Computed values

orthorhombic Sc$_{2}$MgZnAl$_{2}$O$_{8}$ in Imm2 by LDA -> mixing enthalpy with respect to Imma ScZnAlO$_{4}$ and Imma ScMgAlO$_{4}$ -1.364 meV atom⁻¹